First-principles data

transition-state theory on optB88-vdW//r²SCAN+rVV10 run on clean Ru(0001), reaction [C4H9S]* + Ru(acac)2(CO)2 → [C4H9S]Ru(acac)2(CO)* + CO (Ru(acac)2(CO)2 = bis(acetylacetonato)dicarbonylruthenium) at a full inhibitor layer of butanethiol (bound by BuSH → C4H9S* + ½ H2; 5.7 per nm²), less one molecule per cell,, at a gas pressure of 10 Pa, in a 1.57 nm² simulation cell (remark: not checked against measurements; from a constrained structure, not a true saddle; with estimated vibrations) finished: log10 of the first-order rate constant for reaction of the adsorbed species, in s⁻¹, at 250 °C = -33.4
r²SCAN+rVV10 run on bare Mo(110), reaction Ta(NtBu)(NMe2)3 → Ta(NtBu)(NMe2)2* + NMe2* (Ta(NtBu)(NMe2)3 = (tert-butylimido)tris(dimethylamido)tantalum) at a full inhibitor layer of aniline (bound by aniline → C6H6N* + ½ H2; 2.6 per nm²), less one molecule per cell,, 1.54 nm² cell (remark: not checked against measurements; from a constrained structure, not a true saddle; its electronic state is in doubt) finished: activation energy Ea referenced to the adsorbed state = 0.44 eV